Calculated properties

Q: What does r²SCAN give for diffusion of the In_Sc-Va_Sc complex in cubic scandium sesquioxide (path: the lowest for long-range travel, charge -3) (remark: a rival form or path lies close; not checked against measurements)?
A: The ΔVm (> 0 if the migration barrier rises under compression) is -0.3 Å³, the biaxial strain sensitivity of the activation energy for migration, (001) plane, tension positive, signed minimum over orientations is -67 meV/%, the biaxial strain sensitivity of the activation energy for migration, (001) plane, tension positive, signed maximum over orientations is 84 meV/%, the minimum strain derivative of the migration barrier over orientations, uniaxial stress along [110] (tensile strain positive) is -58 meV/% and the upper limit over orientations of the slope of hopping barrier versus tensile strain, uniaxial loading along [110] is 99 meV/%.

Q: What does RPBE//rev-vdW-DF2 give for the reaction Ni(acac)* → Ni* + acac* on Ni/Si-terminated NiSi(010) (axes b < a < c) (acac: acetylacetonate) (remark: this method puts whole depositions too far uphill)?
A: The reaction energy at infinite separation of the adsorbed species is -1.31 eV.

Task: estimate the rev-vdW-DF2 result for the band of the skeletal bend at N bonded to two C and two Mo (mixed with the rock of CH3 bonded to N; the higher in wavenumber of 2 such; one mode per cell) at the reacting site after the step SiMe3(NMe2) → SiMe3* + NMe2* on uncovered (110) face of molybdenum (lateral cell size 1.1 nm²) (remark: not checked against measurements; the product may have lower forms).
Answer: IR intensity per cell with the field normal to the surface 0.0 km/mol

Task: estimate the LC-ωPBE-D3(BJ)/SMD//B3LYP-D4 with no outer waters and a literature proton hydration energy result for the one-electron reduction of [Cu(H2P2O7)(H2O)5] in water, yielding [Cu(H2P2O7)(H2O)2]⁻ plus 3 free H2O (ligand, in any protonation state: pyrophosphate) (remark: the same calculation in ωB97M-V/SMD missed its lab check; the method's mean absolute error on like measurements is 0.44 V).
Answer: standard electrode potential vs SHE 0.57 V

Task: estimate the GGA-PBEsol result for Pt [Fm-3m] (in tension along [111], other stresses relaxed) (remark: not checked against measurements; sensitive to the electronic smearing; in r2SCAN an instability sets in before the peak).
Answer: ε_eng at peak tensile stress 22.5 %

Q: What does r²SCAN give for diffusion of interstitial Na in MoC (molybdenum monocarbide) [P-6m2] (remark: not checked against measurements)?
A: The activation energy for migration within the (001) plane is 0.86 eV, the activation energy for migration in three dimensions is 1.21 eV and the solution energy at the highest saddle point, relative to bulk Na is 11.31 eV.

Task: estimate the r2SCAN+rVV10 result for the reaction O-H* + AlMe2(OiPr) → O-AlMe(OiPr)* + CH4 (first ligand exchange) on hydroxylated anatase TiO2(001) with 4.7×10¹⁴ cm⁻² terminal OH groups (1.28 nm² slab cell).
Answer: d(Al-O) of the new bond, product 1.84 Å

Task: estimate the HSE06-D3(BJ)//r2SCAN+rVV10 result for the ligand transfer F* + HBr → Br* + HF, which hands Br to a top Ca atom (originally bonded to 7 F) on (111)-oriented CaF2 surface (lateral cell area of 1.52 nm²) (remark: not checked against measurements).
Answer: energy of the most stable bound state found, relative to the separated reactants -1.12 eV and reaction energy from the most strongly bound state found to the separated products 0.67 eV

Task: estimate the RPBE result for diffusion of the pair of substitutional Cl and a vacancy on Al sites along the coincidence interface of Al3Sc(111) with O-terminated α-quartz SiO2(0001) (3:4 coincidence cell, rotation angle 30°, SiO2 strained by 1.7% and 1.7%) (remark: the same calculation in r2SCAN missed its lab check; an idealized interface; a lower structure may exist).
Answer: energy of the defect at the boundary minus that of the same defect in bulk Al3Sc -4.39 eV

Q: What does r²SCAN give for substitutional Ir on the Si site at the 30° Shockley partial dislocation in Si (elemental silicon) [Fd-3m] (Burgers vector 1/6⟨112⟩, line along ⟨110⟩, glide plane (111), core structure: glide set, with its core atoms paired along the line, one defect per 15.4 Å of line)?
A: The Ir nearest-neighbour distance at the dislocation core (q = -1) is 2.28 Å, the net atomic charge of Ir at the dislocation core from Löwdin population analysis, charge state -1 is 0.16 e, the separation between the most favourable binding site and the centre of the dislocation core in charge state -1 is 0.7 Å and the excess Voronoi volume, in the undecorated dislocation core, of the lowest-energy site for defect charge -1 is 1.9 %.

Q: What does HISS give for interstitial Cl in amorphous In-Ga-Zn oxide (In:Ga:Zn = 3:2:1) (at a site where it rests at charge -1 as a chloride ion, with Cl bonded to In at 2.60 Å, In at 2.69 Å, Fermi level at the conduction band minimum, against ½Cl2) (remark: a learned potential made the glass; not checked against measurements; one site in one model; includes a lasting rearrangement of the glass)?
A: The defect formation energy, q = -1 is -1.58 eV.

Task: estimate the r²SCAN result for grain-boundary diffusion of Co along the (10-12)[1-210] symmetric tilt boundary of hcp Ru (remark: this method missed its lab check).
Answer: migration barrier of the Co_Ru–V_Ru complex in the [1-210] direction 2.55 eV, migration barrier of the Co_Ru–V_Ru complex in the [10-1-1] direction 2.64 eV and Em(Co_i) along [1-210], interstitial or interstitialcy 0.69 eV

Task: estimate the optB86b-vdW on r2SCAN geometries result for Zn on Ir's site in IrSi [Pnma] (rich limits set by the pure elements or spontaneous vacancies, ignoring other compounds) (remark: not checked against measurements).
Answer: dissolution energy of Zn from bulk Zn (Ir-rich) 0.84 eV and dissolution energy of Zn from bulk Zn (Si-rich) -0.46 eV

Task: estimate the LAK on r2SCAN geometries result for a Ga atom (bonded to 4 O; 3.23 Å from the defect) at interstitial H (charge -1; as H on metal; nearest metals Ga at 1.6 Å, Ga at 2.2 Å, Ga at 2.6 Å, In at 2.8 Å and Ga at 3.1 Å) in a-In-Ga-O (cation ratio In:Ga = 1:2) (remark: such values missed their lab check; a learned potential made the glass; usually not the lowest form at this charge).
Answer: nuclear quadrupole coupling constant C_Q of ⁷¹Ga 24.6 MHz

Task: estimate the binary-encounter-Bethe (BEB) theory on G0W0 levels//ωB97X-D3(BJ) result for gaseous Si(nBu)Cl2 (name: butyldichlorosilicon) (remark: not checked against measurements).
Answer: incident electron energy at maximum ionization cross section 69 eV

Task: estimate the PBEsol ΔSCF on r2SCAN+rVV10 geometries result for an N atom (in C8H24N4Ta; bonded to 2 C and Ta; accepting an H bond from O; one of 4 alike) of the adsorbed product of the step O-H* + Ta(NMe2)5 → O-Ta(NMe2)4* + HNMe2 on hydroxylated hexagonal La2O3(0001) (10.0 OH/nm²) (θ = 0.83 nm⁻²) (remark: not checked against measurements; one of several forms of this termination; the surface is metastable, as it has a lower form; the product may have lower forms; a little less sure, as it converged slowly).
Answer: N 1s binding energy shift with respect to N bonded to 2 C and Ta in gaseous pentakis(dimethylamido)tantalum, average of 5 such atoms -1.66 eV

Task: estimate the HSE result for a pair made of Ti at the Hf position and F at the O position in baddeleyite-type hafnium(IV) oxide (charge 0, spin 1/2, on the O site with 3 Hf at a mean 2.08 Å, about C1 symmetry, nucleus: Hf with 7 O at 2.05 to 2.26 Å, 3.57 Å from the atom with the most spin) (remark: hardly checked against measurements for such a metal; the isotropic part lacks core polarization).
Answer: hafnium-177 hyperfine interaction tensor eigenvalue closest to zero 3.27 MHz, ¹⁷⁷Hf principal hyperfine coupling constant (middle by magnitude) 3.58 MHz and principal component of A(¹⁷⁷Hf) with the largest absolute value 4.00 MHz

Task: estimate the PBE0-D3(BJ)/SMD//B3LYP-D4 result for the aqueous oxidation of the Si-H bond in SiH3-H by H2O2 with NH3 (3 more H2O in the explicit shell, preassociated etchant at 1 mol/L, alternative to the lowest route, oxidation in one elementary step) (remark: this method missed its lab check).
Answer: Gibbs free energy barrier at 25 °C (largest rise from the reactants or any preceding minimum) 101.1 kJ mol⁻¹

Task: estimate the PBEsol + non-self-consistent spin-orbit coupling on rescaled r2SCAN geometries result for a freestanding (001) thin film (t = 2.8 nm) of Al3Zr (zirconium trialuminide) [I4/mmm] (D0_23, 19-layer slab, both surfaces Al-terminated, cut 2.14 Å above the underlying Al/Zr layer, T = 300 K, transport along [010]) (remark: not checked against measurements).
Answer: width-normalised ballistic conductance for a chemical potential shift of -0.2 eV 14.5 G₀/nm, width-normalised ballistic conductance for a chemical potential shift of -0.1 eV 15.6 G₀/nm, width-normalised ballistic conductance for a chemical potential shift of +0.1 eV 17.2 G₀/nm and width-normalised ballistic conductance for a chemical potential shift of +0.2 eV 18.2 G₀/nm

Q: What does r2SCAN+rVV10 give for layered hexagonal (held flat) ZnO with S on 2.08% of the anion sites (stress-free, Zn48O47S cell)?
A: The mean Bader charge on Zn atoms is 1.30 e, the mean Bader charge on O atoms is -1.31 e and the mean Bader charge on S atoms is -1.01 e.

Q: What does DFT-LDA give for Sc- and W-codoped o-HfO2 (Pca2₁), Sc at 6.25% and W at 3.12% of the cation sublattice (σ = 0, one Hf29Sc2WO64 SQS supercell, coherent polarization reversal with polar/spacer layer exchange) (remark: not checked against measurements; another path to the same state is lower)?
A: The ferroelectric switching barrier is 123.1 meV per formula unit.

Q: What does PBEsol ΔSCF on r2SCAN+rVV10 geometries give for a surface Zr atom (bonded to 6 O, and to F of the adsorbate; 1.1 Å below the adsorbate-free surface's top heavy atom) beside intact adsorbed CHF3 on bare (-111) surface of monoclinic ZrO2 (θ = 0.75 nm⁻²) (remark: its lab check passed, but had no case like this; less sure for a transition metal in a compound)?
A: The Zr 3d5/2 chemical shift referenced to the substrate's own Zr 3d5/2 line is 0.20 eV.

Task: estimate the r²SCAN result for an O atom (bonded to 3 In and 1 Ga; 2.54 Å from the defect) at an O vacancy with one H 2.6 Å away (charge -1; as H on metal; the missing O was bonded to 3 In; the metals nearest to the vacant site are In at 1.7 Å, In at 1.8 Å, In at 2.3 Å, In at 3.1 Å and Ga at 3.4 Å) in amorphous phase of In-Ga-Zn-O with 2:1:1 cation stoichiometry (remark: not checked against measurements; a learned potential made the glass; it may ionize in a larger cell; metals trap two of the electrons, and in HSE06 such forms are almost never as stable as charge +1; without the cell's charged background, about 0.2 eV higher per unit of positive charge; with the core hole its sign may differ).
Answer: initial-state oxygen 1s core-electron binding energy minus its mean value in the film without defects -0.28 eV and initial-state contribution to the O 1s binding energy shift, referenced to the same atom with no defect present 0.04 eV

Q: What does RPBE on r2SCAN geometries give for vacancy-mediated Fe diffusion in W2C (tungsten hemicarbide) [P-31m] (replacing tungsten, with a tungsten-site vacancy as its partner) (remark: not checked against measurements)?
A: The binding energy of the solute–vacancy pair (positive values mean binding) is 0.23 eV.